According to HSE06, Ti2VC3 (P4/mmm) has a density of electronic states g(E) within roughly 0.4 eV on either side of the Fermi level of 0.252 states/eV per atom.

According to r2SCAN, Ba1 Mg2 Si2 Sr1 (P4mm) has a cell length a of 4.596 Å, a c of 7.723 Å, a density ρ of 3.356 g/cc, an avg. NN distance r$_{NN}$ of 3.002 Å and a mean Si–neighbor distance (4 nearest neighbors) of 2.807 Å.

According to PBEsol, B1 Ga3 P4 (Amm2) (remark: without LO-TO splitting) has a highest-frequency Γ mode without LO–TO splitting of 614 cm^-1.

At the HSE06 level, Mg4 Mo1 O10 Te1 (Amm2) shows a maximum phonon frequency at Γ (simulation cell) of 875.8 cm^-1.